Computed values

Task: estimate the r²SCAN+rVV10 result for Sc2OsZn [Fm-3m].
Answer: density 8.43 g/cm³, energy above competing phases 22 meV/atom, cohesive energy 5.14 eV/atom and states at Fermi level 0.45 per eV per atom

Q: What does r2SCAN meta-GGA give for the (112̄3) face of rhombohedral Co₃Al₃Si [R3̄m, no. 166]?
A: The surface energy is 1.97 J/m2.

Task: estimate the r2SCAN meta-GGA result for cubic Y₁₂Ni₆Bi [Im3̄, no. 204].
Answer: formation energy -0.39 eV/atom

Task: estimate the r2SCAN meta-GGA result for cubic Sc₄Rh₇Ge₆ [Im3̄m, no. 229].
Answer: density 8.28 g/cm³, energy above competing phases -62 meV/atom, cohesive energy 5.54 eV/atom and states at Fermi level 0.44 per eV per atom
In the lab, it shows a density of 8.269 g/cm³ (U4Re7Si6 type, 293 K).

Task: estimate the r²SCAN+rVV10 result for tetragonal ordered MgSe₀.₅S₀.₅ [P4̄m2, no. 115].
Answer: binding energy of a hydrogen-like donor 103.7 meV, orbital radius of a hydrogen-like donor 10.9 Å and static permittivity that screens a point charge 6.4

Q: What does r²SCAN+rVV10 give for the (10-2) surface of MgAl(HAsO4)(AsO4)·2H2O [P21]?
A: The surface energy is 0.68 J/m2.

Q: What does r2SCAN meta-GGA give for GdTiSbO6 [Pna21] (metal: Li)?
A: The reduction limit against Li is 2.47 V and the capacity for Li of the first step of reduction is 112 mAh/g.

Q: What does r2SCAN meta-GGA give for hexagonal Sc₂Fe₃Al [P6₃/mmc, no. 194]?
A: The density is 5.15 g/cm³, the energy above competing phases is 10 meV/atom, the cohesive energy is 4.53 eV/atom and the states at Fermi level is 0.67 per eV per atom.

Task: estimate the r²SCAN+rVV10 result for monoclinic Ag₂HgSiTeS₃ [Cm, no. 8].
Answer: density 5.84 g/cm³, energy above competing phases 68 meV/atom and cohesive energy 3.27 eV/atom

Task: estimate the derived from HSE06, and from the study of self-trapping (r²SCAN, with the carrier's self-interaction removed), with any spin-orbit correction result for c-zirconium dioxide.
Answer: calculated band gap, with any spin-orbit shift, less the depth of the self-trapped electron's level 4.02 eV

Q: What does r²SCAN+rVV10 give for GaSiSe3 [P-31m]?
A: The bulk modulus is 36 GPa.

Task: estimate the r²SCAN+rVV10 result for the (001) surface of WNi3 [Pmmn] (no spin).
Answer: surface energy 2.89 J/m2

Task: estimate the RPBE result for the (001) surface of Ta2S [Pbcm].
Answer: adsorption energy of H by RPBE -0.84 eV

Q: What does r²SCAN+rVV10 give for hafnium lead carbide MAX phase?
A: The calculated band gap is 0.00 eV.

Task: estimate the r²SCAN+rVV10 result for orthorhombic LaGaBiSb [C222₁, no. 20].
Answer: density 7.83 g/cm³, energy above competing phases 14 meV/atom, cohesive energy 3.92 eV/atom and states at Fermi level 0.17 per eV per atom

Q: What does r²SCAN+rVV10 give for orthorhombic Na₂CuP [Cmcm, no. 63]?
A: The density is 3.05 g/cm³, the energy above competing phases is -39 meV/atom and the cohesive energy is 2.94 eV/atom.